| Compound | Space group | Case | lab value | Method | Result |
|---|---|---|---|---|---|
| Na6PdSi2 | R-3m | (0001) surface | - | DFT (r2SCAN) | E_vac − EF 2.42 eV |
| Gd3SbO3 | C2/m | - | - | hybrid DFT (HSE06) | theoretical bandgap 1.11 eV |
| Ba3Al2Ge3(010) | Cmcm | - | - | DFT-PBEsol | surface formation energy 0.28 J m⁻² |
| Cu9Se8 | R3m | - | - | r2SCAN+rVV10 | theoretical bandgap 0.00 eV |
| pyroxmangite (manganese metasilicate) | - | - | MnSiO3 (rhodonite, P-1): formation enthalpy = -1320.9 kJ/mol (298.15 K) | r2SCAN+U | formation energy from the elements -2.71 eV per atom |
| ScB4(221) | P4/mbm | - | - | r2SCAN+rVV10 | E_vac − EF 4.21 eV |
| CrB-type HfAl | Cmcm | - | - | r2SCAN+rVV10 | bulk modulus 126 GPa |
| Dy3Au3As4 | I-43d | - | - | DFT (r2SCAN) | crystallographic density Dx 10.76 g/cc; formation energy with respect to competing phases 136 meV/atom |
| LuBi3O6 | R-3 | H_{i} | - | the study of a defect (r2SCAN, against HSE06's band edges) | defect formation energy at mid-gap under the most favorable growth conditions 0.21 eV |
| Nb3S4 | P63/m | - | - | DFT (r2SCAN) | crystallographic density Dx 4.95 g/cc; formation energy with respect to competing phases -21 meV/atom; cohesive energy (E_coh) 5.73 eV per atom; density of states at the Fermi level 0.48 per eV per atom |
| MgPd5Hg2 | I4/mmm | - | - | DFT (r2SCAN) | bulk modulus 140 GPa |
| Sc3AlN2 | P63/mmc | - | - | DFT (r2SCAN) | shear modulus 100 GPa; E-modulus 241 GPa |